Calculated properties

K$_{7}$NaNb$_{8}$O$_{16}$F$_{16}$ [#1] by r2SCANh → lowest optical vibration at Γ 35 cm⁻¹, highest vibration at Γ, with the longitudinal shift 981 cm⁻¹
LiI [#129] by r2SCAN+D4 → lowest optical vibration at Γ 69 cm⁻¹, highest vibration at Γ, with the longitudinal shift 334 cm⁻¹, least principal static permittivity 4.00
AlNb$_{4}$V$_{3}$O$_{16}$ [#25] by r2SCAN+U → lowest optical vibration at Γ -93 cm⁻¹
Na$_{2}$NiTiO$_{4}$ [#15] by r2SCAN+U → lowest optical vibration at Γ 141 cm⁻¹
CdIn3AsSe4 [P1] by r2SCAN+rVV10 → lowest optical vibration at Γ 55 cm⁻¹, highest vibration at Γ, with the longitudinal shift 240 cm⁻¹, largest principal static permittivity 11.2
Sr$_{3}$LaO$_{4}$ [#123] by DFT (r2SCAN) → lowest optical vibration at Γ 87 cm⁻¹, highest vibration at Γ, without the longitudinal shift 369 cm⁻¹
Li5Sc2Ti6C3 [R-3m] by DFT (PBEsol) → lowest optical vibration at Γ 32 cm⁻¹, highest vibration at Γ, without the longitudinal shift 647 cm⁻¹, frequency of Sc in step with its own copies 103 cm⁻¹
FeTiTaO$_{6}$ [#102] by r2SCAN+U → lowest optical vibration at Γ 40 cm⁻¹
YCrWO$_{6}$ [#149] by DFT (r2SCAN) → lowest optical vibration at Γ 123 cm⁻¹
ZnIn$_{3}$AsS$_{4}$ [#1] by r2SCAN+rVV10 → lowest optical vibration at Γ 69 cm⁻¹, highest vibration at Γ, with the longitudinal shift 342 cm⁻¹, largest principal static permittivity 10.3
alpha-Bi$_{2}$O$_{2}$(SeO$_{3}$) [#39] by r2SCAN+rVV10 → lowest optical vibration at Γ 18 cm⁻¹, highest vibration at Γ, with the longitudinal shift 820 cm⁻¹
Hg$_{8}$Mo$_{3}$O$_{13}$ [#2] by r2SCAN+rVV10 → lowest optical vibration at Γ 15 cm⁻¹, highest vibration at Γ, with the longitudinal shift 897 cm⁻¹
Ag$_{3}$In$_{8}$Ga [#89] by DFT (r2SCAN) → lowest optical vibration at Γ 30 cm⁻¹, highest vibration at Γ, without the longitudinal shift 171 cm⁻¹
Mn2Ti3GeO12 [Cmmm] by r2SCAN+U → lowest optical vibration at Γ 131 cm⁻¹
Zr$_{3}$SeS$_{5}$ [#157] by r2SCAN+rVV10 → lowest optical vibration at Γ 66 cm⁻¹, highest vibration at Γ, with the longitudinal shift 342 cm⁻¹, static birefringence 4.16, lowest polar vibration 139 cm⁻¹
orthorhombic GdScO$_{3}$ by DFT (r2SCAN) → lowest optical vibration at Γ 84 cm⁻¹